At the PBE+D3(BJ) level, an ultrathin sheet of WMoS4 (#6) (4 layers thick) (remark: doubtful) shows an ionisation energy of 5.2 eV.